DFT results

- Sr2Rh4ZnSn3 (space group P-4m2): r2SCAN cell volume per atom 21.4 Å³/atom
- Y₃Cu₂Al₄ (space group C2/m): r2SCAN unscreened plasma energy of the conduction electrons 3.29 eV, lowest bare plasma energy over all polarisations 2.91 eV, energy of the lowest-lying plasmon 13.66 eV, negative of the ratio of the real to the imaginary part of the permittivity at 633 nm 0.35, solar energy absorption of an opaque layer 43 %, visible transmittance T_vis at a film thickness of 10 nm 39 %